Simulation summary

Q: What does GFN1-xTB (tight binding) give for ordered AlP₀.₂₅As₀.₇₅ in Amm2, #38 (under 4 GPa pressure)?
A: The V/N is 20.5 A^3/atom.

Task: estimate the optB88-vdW result for LaHI₂ in R3m, #160.
Answer: V/N 30.5 A^3/atom

Task: estimate the DFT-PBEsol result for Cu₃Ga in Pm3̄m, #221.
Answer: V/N 12.0 A^3/atom

Q: What does PET-OMat-S+D3(BJ) (machine-learned potential) give for KNa₂TlCl₄ in P2/m, #10?
A: The V/N is 26.5 A^3/atom.